compound	symmetry	case	theory	remark	result
RuGa2	Fddd	-	PET-OMAD-S (machine-learned potential)	-	mean atomic volume 13.8 A^3/atom
ZrRhNiCu	Pmmm, #47	-	hybrid DFT (HSE06)	-	mean atomic volume 14.0 A^3/atom
FrCsRhF5	Pmmm	-	DFT (r2SCAN)	-	enthalpy of formation -2.47 eV atom⁻¹
Cr7Ir	I4/mmm, #139	-	r2SCAN+rVV10	doubtful	enthalpy of formation 0.00 eV atom⁻¹
CsRbCa2P2	P4mm, #99	-	TPSS	-	enthalpy of formation -0.86 eV atom⁻¹
Cs3Li2I5	Imm2	-	hybrid DFT (HSE06)	-	calculated smallest direct gap 4.794 eV
Cs2KIn2I5	C2/m, #12	-	DFT-PBEsol	-	ρ 4.204 g cm⁻³; nearest-neighbor distance averaged over all atoms 3.467 Å; a-axis length 17.12 Å; b lattice parameter 5.055 Å; length of lattice vector c 12.22 Å; ∠(a, c) of the conventional cell 119.1 °
TlRbHgTe	F-43m, #216	-	SCAN	-	me* 0.45 m_0
TaMo2Si6	C222, #21	-	hybrid DFT (HSE06)	-	DOS within ~0.2 eV of EF 0.228 states/eV per atom
Mg3Hf2TiIr3Ga3	Imm2, #44	under biaxial strain of +3.6% in the (001) plane, other dimensions fixed	PET-OMAD-S (machine-learned potential)	-	energy difference ΔE with respect to the unstrained lattice 35.00 meV per atom; ⟨σ∥⟩ (tension positive) 9.193 GPa
InAl3As3Sb	P3m1	-	BEEF-vdW	doubtful: the gap is so narrow that the bands may be inverted	me* 0.05 m_0
MnW3B8	Fmmm, #69	-	DFT (r2SCAN)	not the ground state	ρ 11.06 g cm⁻³; nearest-neighbor distance averaged over all atoms 1.959 Å; a-axis length 6.073 Å; b lattice parameter 6.517 Å; length of lattice vector c 10.52 Å; mean interatomic distance between manganese and its 12 nearest neighbouring atoms 2.385 Å